Task: estimate the RPBE at r2SCAN's lattice result for the Zn_Ga–Fᵢ complex in GaN (charge state -1, Cs symmetry).
Answer: F–Zn bond length at the defect 1.990 Å

Q: What does DFT-r2SCAN give for H_i defect in amorphous In-Mg oxide, cation ratio In:Mg = 5:1 (mean across sites, EF at CBM, reservoir ½H₂) (remark: a learned potential made the glass; not checked against measurements)?
A: The formation energy at charge +1 is -1.14 eV and the E_f (q = -1, hydride only at q = -1) is 1.65 eV.

Task: estimate the DFT-r2SCAN result for B on Ga's site next to a vacancy of Ga in zinc-blende GaAs (F-43m) (charge -1, Cs symmetry, atom: the defect's B, with 4 As as neighbours).
Answer: largest principal self-force constant with all other atoms frozen 9.49 eV/Å², self-force constant along the middle principal axis with the rest of the lattice frozen 8.57 eV/Å² and lowest eigenvalue of the single-atom Hessian (all other atoms frozen) 8.40 eV/Å²

Task: estimate the r2SCAN+rVV10 result for an isolated TiO₂(101) slab of 6 cation layers cleaved from bulk anatase (I41/amd) (p(2×1), clean surfaces, 1 Y on Ti sites plus 1 H interstitial per 39 Å², dopants in the central layers) (remark: not checked against measurements; the k-mesh can miss a band edge).
Answer: E_vac − E_VBM at the surface with the higher E_vac 7.67 eV, surface ionization potential on the side where the vacuum level lies lower 7.54 eV, EA (higher-vacuum-level surface) 5.00 eV, depth of the conduction band minimum below the lower of the two surface vacuum levels 4.87 eV and calculated VBM–CBM gap (counting any surface states) 2.67 eV

Task: estimate the rev-vdW-DF2//r2SCAN+rVV10 result for initially unpassivated gold (111) surface with fluorine adsorbed to an areal density of 1.1 atoms/nm² (0.87 nm² surface cell) (remark: r2SCAN+rVV10 missed its lab check on level shifts).
Answer: E_vac − EF 5.71 eV and modification-induced work function change, ΔΦ 0.27 eV

Task: estimate the DFT-PBEsol result for 16-formula-unit rock-salt MgO supercell with 2 Sc_Mg and 2 N_O (lowest arrangement found, stress-free, space group Fmmm, pseudocubic axes a ≤ b ≤ c, single domain at 0 K and fixed strain) (remark: the same calculation in r2SCAN+rVV10 missed its lab check; r2SCAN+rVV10 misses the rise in permittivity seen in real (Be,Mg)O films).
Answer: average static dielectric constant 12.7, static dielectric constant ε0 in the a direction 12.1, static dielectric constant along b 13.0 and c-axis static κ 13.0

Task: estimate the r2SCAN ΔSCF on r2SCAN+rVV10 geometries result for an S atom (in C2H5S; bonded to C, and to Hf of the surface) of reacted EtSH (split into C2H5S (on Hf) and H (on O)) on bare amorphous HfO2 (coverage 0.84 per nm²) (remark: its lab check passed, but had no case like this; one small patch, and a learned potential made the glass; other products may be lower).
Answer: BE(S 2p3/2) relative to E_vac of the surface prior to adsorption (single-line experimental calibration) 166.43 eV

Q: What does r2SCAN+rVV10 give for polar orthorhombic (Pca2_1) ZrO₂, La on 3.12% of cation sites, Sc on 3.12% of cation sites, compensating O vacancies on 1.56% of O sites (0 GPa, Zr₃₀LaScO₆₃ quasirandom supercell, single configuration)?
A: The orientationally averaged static dielectric constant, clamped cell is 25.5, the long-axis (a) static dielectric constant, strain-clamped is 22.0, the ε22^S (static) is 26.3 and the static dielectric tensor component ε33 at fixed strain, with 3 along the polar axis c is 28.2.

Q: What does PBEsol on rescaled r2SCAN geometries give for cleavage through a sheet of Ta on Ir sites in the (111) plane of Ir (Fm-3m) (3.91 Ta per nm² or 1 per 4 primitive cells of the plane, neutral cell, cut between atomic planes 2.22 Å apart) (remark: not checked against measurements)?
A: The relaxed cleavage energy (sum over both faces) is 5.52 J/m2.

Q: What does DFT-r2SCAN give for an O atom (bonded to 2 In and 1 Ga; 3.46 Å from the defect) at interstitial H (charge -1; as a hydroxyl; nearest metals Ga at 2.5 Å, In at 2.5 Å, In at 2.9 Å, In at 2.9 Å and Ga at 2.9 Å) in a-In-Ga-O (cation ratio In:Ga = 2:1) (remark: such values missed their lab check; a learned potential made the glass; metals trap two of the electrons, and in HSE06 such forms are almost never as stable as charge +1; includes a lasting rearrangement of the glass)?
A: The ¹⁷O quadrupole coupling C_Q (eQV_zz/h) is 3.68 MHz and the quadrupole asymmetry parameter η is 0.23.

Q: What does rev-vdW-DF2 on r2SCAN+rVV10 geometries give for the reaction Sn-O + NH3 → Sn-NH2 + H-O of one molecule with one Sn-O bond in SnO₂ with an amorphous structure (mean value for 3 representative bonds) (remark: barely checked against measurements; a learned potential made the glass; probably about 0.2 eV too low, to judge by coupled cluster on molecules; the search is unsure in glasses with a metal; at some sites the attacked bond doesn't fully break; at some sites it includes a lasting rearrangement of the glass)?
A: The energy of the transition state with respect to the separated reactants (free molecule and glass) is 3.08 eV.

Q: What does HSE06 on r2SCAN geometries give for a Zn atom (bonded to 5 O at 1.93 to 2.34 Å) in a-In-Zn-O (cation ratio In:Zn = 2:1) (quenched, defect-free, sample ID 6) (remark: such values missed their lab check; a learned potential made the glass)?
A: The ⁶⁷Zn NMR quadrupolar coupling parameter C_Q is -20.7 MHz.